Computed values

α-Ge, N_Ge-C_Ge complex, q=-3, site symmetry C1, expt. lattice by r2SCAN → length of the C–N bond at the defect center in a supercell of 64 lattice sites with single-k-point sampling 1.234 Å, total spin magnetic moment 0 Bohr magnetons
clean TiN(100) surface, C atom (in C4H10N; bonded to N and 3 C) of the adsorbed product of the step SiH2(NHtBu)2 → SiH2(NHtBu)* + NHtBu*, adsorbate coverage of 0.86 per nm² by r²SCAN+rVV10 (remark: the program warned about the relaxation's electronic state; the product may have lower forms) → bond distance R(C–N) 1.46 Å, shortest C–C bond 1.53 Å, longest C–C bond 1.54 Å, vertical distance above the highest heavy atom of the adsorbate-free surface 3.3 Å
clean C54 TiSi2(001) surface, C atom (bonded to N and 3 C) of intact adsorbed Ta(NtBu)(NEt2)3, adsorbate coverage of 0.64 per nm² by r²SCAN+rVV10 (remark: the thin slab distorts; the surface is metastable, as it has a lower form; partly dissociated, with a bond stretched by over 18%; at best metastable, as a reacted form is lower; a bond of the surface opens) → bond distance R(C–N) 1.44 Å, d_C-C 1.54 Å, vertical distance above the highest heavy atom of the adsorbate-free surface 3.7 Å